| Compound | Theory | Remark | Result |
|---|---|---|---|
| amorphous Co80Cr10Nb10 | r2SCAN meta-GGA | a learned potential made the glass | density 8.647 g/cm³; mean coordination 12.54; mean bond length 2.572 Å; formation energy 0.163 eV/atom |
| glassy In$_2$O$_3$-Al$_2$O$_3$-SnO$_2$ (molar ratio 33.1:32.2:34.7) | r²SCAN+rVV10 | a learned potential made the glass | density 5.572 g/cm³; Young's modulus 124.832 GPa; mean coordination of the cations 5.268; mean bond length 2.021 Å; formation energy -2.319 eV/atom |
| glassy Te$_{42}$Ge$_{36}$As$_{22}$ | r²SCAN+rVV10 | a learned potential made the glass | density 5.330 g/cm³; Young's modulus 28.015 GPa; mean coordination 2.957; mean bond length 2.618 Å; formation energy 0.077 eV/atom |
| glassy HfO$_2$-Al$_2$O$_3$-ZrO$_2$ (molar ratio 81.3:7:11.8) | r²SCAN+rVV10 | a learned potential made the glass | density 8.518 g/cm³; Young's modulus 153.485 GPa; mean coordination of the cations 6.293; mean bond length 2.082 Å; formation energy -3.671 eV/atom |
| amorphous Ta66Bi14La12Zr8 oxide | r²SCAN+rVV10 | a learned potential made the glass | density 7.602 g/cm³; Young's modulus 86.541 GPa; mean coordination of the cations 6.063; mean bond length 2.115 Å; formation energy -2.999 eV/atom |
| glassy MgO-SiO$_2$ (molar ratio 57:43) | a learned potential | - | density 2.700 g/cm³; number density 80.945 atoms/nm³; mean coordination of the cations 4.478 |
| glassy Al$_{0.53}$Y$_{0.47}$O$_{0.77}$N$_{0.49}$ | r²SCAN+rVV10 | a learned potential made the glass | density 4.22 g/cm³ |
| a-Mo$_{76}$Co$_{24}$ | r2SCAN meta-GGA | a learned potential made the glass | density 9.855 g/cm³; mean coordination 12.816; mean bond length 2.788 Å; formation energy 0.293 eV/atom |
| glassy SiO$_2$-Y$_2$O$_3$-Al$_2$O$_3$ (molar ratio 77.3:15.3:7.4) | r²SCAN+rVV10 | a learned potential made the glass | density 3.09 g/cm³ |
| glassy In$_2$O$_3$-Ga$_2$O$_3$-SnO$_2$-ZnO (molar ratio 41.6:18.4:30.4:9.6) | r²SCAN+rVV10 | a learned potential made the glass | density 6.450 g/cm³; Young's modulus 108.287 GPa; mean coordination of the cations 5.384; mean bond length 2.078 Å; formation energy -1.820 eV/atom |
| amorphous Zn62In38 oxide | r²SCAN+rVV10 | a learned potential made the glass | density 6.134 g/cm³; Young's modulus 97.200 GPa; mean coordination of the cations 4.624; mean bond length 2.059 Å; formation energy -1.627 eV/atom |
| glassy S$_{58}$As$_{31}$Ag$_{11}$ | r²SCAN+rVV10 | a learned potential made the glass | density 3.72 g/cm³ |